At the r²SCAN level, V6MoCr (space group #65) shows a plasma frequency ω_p of 4.73 eV, a v_F,rms of 3.17 ×10⁵ m/s, a ρλ of 7.63 ×10⁻¹⁶ Ω m², a ħω_p,min of 3.30 eV, a ħω_p (max) of 6.13 eV and a ρλ along the most favorable axis of 4.77 ×10⁻¹⁶ Ω m².

At the r²SCAN level, La6Ag5Al (space group Cmmm) shows a plasma frequency ω_p of 3.03 eV, a v_F,rms of 3.51 ×10⁵ m/s, a ρλ of 20.7 ×10⁻¹⁶ Ω m², a ħω_p,min of 3.00 eV, a ħω_p (max) of 3.08 eV and a ρλ along the most favorable axis of 19.5 ×10⁻¹⁶ Ω m².

According to r²SCAN, Ni5RuRh6 (space group Cmmm) has a formation enthalpy of 0.0 eV per atom.

According to r²SCAN, TmZn3P3 (space group #194) has an average volume per atom of 19 Å3/atom.

According to r²SCAN, Rh2VAl (space group #139) has a bare intraband plasma frequency ħω_p of 4.40 eV, a smallest principal Drude plasma energy ħω_p of 2.59 eV, a lowest volume plasmon energy E_p of 17.61 eV, a solar absorptivity of the opaque material of 42 %, a daylight transmittance of a 10 nm film of 15 % and a spectral width of the indefinite-permittivity range of 0.00 eV.

At the r²SCAN with spin–orbit coupling level, Tl5PS4Br2 (space group #38) shows a valence-band spin-splitting energy of 0.00 meV, a conduction-band spin splitting Δ_c of 5 meV and a CB spin-splitting coefficient α of 0.18 eV Å.

According to r²SCAN, BaScBS4 (space group #11) has a size of the Sc NMR quadrupolar coupling C_Q of 17.6 MHz, a highest Sc NQR frequency of 3.51 MHz, an electric field gradient V_zz at B of 0.24 ×10²¹ V/m², a η of the EFG at B of 0.22, a size of the B NMR quadrupolar coupling C_Q of 0.239 MHz and a highest B NQR frequency of 0.121 MHz.

According to r²SCAN+rVV10, SrSn2P2 (space group #166) has an electric field gradient V_zz at Sr of -0.19 ×10²¹ V/m², a η of the EFG at Sr of 0.00, a size of the Sr NMR quadrupolar coupling C_Q of 1.41 MHz, a highest Sr NQR frequency of 0.234 MHz, an electric field gradient V_zz at Sn of -7.81 ×10²¹ V/m² and a η of the EFG at Sn of 0.00.

According to r²SCAN, Y6BiO12 (space group #148) has a K_0 of 153 GPa.

At the r²SCAN level, LaNiAl3 (space group #107) shows a plasma frequency ω_p of 4.50 eV, a v_F,rms of 5.36 ×10⁵ m/s, a ρλ of 13.4 ×10⁻¹⁶ Ω m², a ħω_p,min of 4.24 eV, a ħω_p (max) of 4.63 eV and a ρλ along the most favorable axis of 13.0 ×10⁻¹⁶ Ω m².

According to r²SCAN, 2H-silver has a CIE L* of 97, a CIELAB a* of 0.00, a color parameter b* of 2 and a chroma (C*_ab) of 2.

According to r²SCAN+U+rVV10, MnSb2F12 (space group P-1) has a magnetization M of 0.0 Bohr magnetons per atom.